perovskite-type TbScO3, stress-free, space group Pnma, pseudocubic axes a ≤ b ≤ c | DFT (PBEsol) (remark: the same calculation in r2SCAN+rVV10 missed its lab check) | soft-mode frequency (E ∥ a) 168 cm-1 | soft-mode wavenumber along b 168 cm-1 | ω_soft (E ∥ c) 121 cm-1 | soft-mode fraction of the ionic dielectric constant along a 0.27 | fraction of the b-axis ionic permittivity due to the soft mode 0.27 | soft-mode fraction of the ionic dielectric constant along c 0.63
amorphous InGaZnO4 (cooled at 3 K/ps), Zn atom (neighbours O at 1.85, 1.94, 2.06 and 2.08 Å; nearest metal In at 2.98 Å), defect-free, quenched sample 7 | LAK ΔSCF on r2SCAN geometries (remark: not checked against measurements; a learned potential made the glass) | Zn 2p core-level binding energy shift relative to the Zn average in the defect-free film 0.32 eV
vacant O site near the amorphous HfO2/monolayer MoS2 interface, 6.1 Å into the amorphous HfO2 from interface 1, total charge +1, reaction: H in the O vacancy → the vacancy + H on a nearby anion | r2SCAN+rVV10 + harmonic transition-state theory (remark: one path at one site in one model; only H's modes are counted, with one too many at the saddle; no tunnelling; not checked against measurements) | KIE (kH/kD) of the forward reaction at 125 °C 1.1 | KIE (kH/kD) of the forward reaction at 400 °C 1.0 | kr,H/kr,D at 125 °C 2.7 | kr,H/kr,D at 400 °C 1.7
an adlayer of SiH on Ni-terminated δ-Ni2Si(100) (axes b < a < c), 1.05 nm² cell | optB88-vdW//rev-vdW-DF2 (remark: not checked against measurements; the surface itself rearranges; at best metastable in rev-vdW-DF2) | average formation energy per adsorbate with respect to SiH4 and H2 gases, 17.2 adsorbates/nm² 0.02 eV
non-resonant production of the C⁺/Cl⁻ ion pair by electron impact on gaseous CCl | r2SCAN-D4//ωB97X-D3(BJ) (remark: not checked against measurements) | thermochemical threshold at 0 K 12.40 eV
a-In–Ga–Zn–O with cation ratio In:Ga:Zn = 4:2:3, O atom (bonded to 1 In, 1 Ga and 1 Zn; to 2 In, 1 Ga and 1 Zn without the defect; 2.30 Å from the defect) at an O vacancy (charge +2; the missing O was bonded to 1 In, 1 Ga and 2 Zn; nearest metals Zn at 2.1 Å, In at 2.5 Å, Ga at 2.6 Å, Zn at 2.7 Å and Zn at 3.5 Å) | r2SCAN meta-GGA (remark: not checked against measurements; a learned potential made the glass; includes a lasting rearrangement of the glass; without the cell's charged background, about 0.2 eV higher per unit of positive charge; with the core hole its sign may differ) | initial-state O 1s core-level shift (CLS) from the mean O binding energy in the defect-free film -0.24 eV | O 1s binding energy shift in the initial-state approximation, relative to the same atom without the defect -0.44 eV
gas-phase reaction AlH2(N(CH3)2) → AlH2(CH3NCH2) + H | a collision-limit estimate on CCSD(T)//PBE0-D3(BJ) with Lindemann falloff (remark: not checked against measurements) | log10 of the upper-bound first-order rate constant (s⁻¹) at 300 °C under 100 Pa of N2 -17.3
adsorbed CO on Mo(110) with preadsorbed N at 10.7 atoms/nm², 1.12 nm² cell | rev-vdW-DF2 (remark: the layer has a lower arrangement that the search missed) | net adsorbate charge (Bader partitioning of the electron density) -0.22 e | adsorbate-induced work function change 0.05 eV | harmonic ν_max of the adsorbate 1988 cm-1